Simulation summary

r²SCAN run on Ba2PdPH [P2_1/m], (010) surface plane, 8.8 Å film finished: calculated direct band gap = 1.264 eV